Computed values

crystal  case  method  remark  initial-state part of BE(O 1s) − BE(substrate O 1s) [eV]
α-cristobalite SiO2(101) with 4.9 Q³ silanols/nm²  O atom (in C4H12NO3Si; bonded to 2 O) of the adsorbed product of the step O-SiH2(NEt2)* + O3 → O-SiH(NEt2)(OOOH)* (earlier: SiH2(NEt2)2 binds at O-H and loses NEt2 as HNEt2), 0.61 nm⁻² coverage  r2SCAN ΔSCF on r2SCAN+rVV10 geometries  its lab check passed, but had no case like this; the product may have lower forms  3.53